A neutral In-site vacancy (V_In) (site 2 of 7) in GaIn7Te3Se5 (P3m1) (48-atom cell, from the pure elements) was studied in HSE06+D3(BJ) (remark: doubtful: it includes the strain energy of another functional's geometry), where its formation energy E_f equals 2.45 eV.
Within LDA (VWN), CoMn (Pmma) is found to have a DOS within ~0.2 eV of E_F of 0.989 states/eV per atom and an average band velocity magnitude at E_F of 2.794 10⁵ m/s.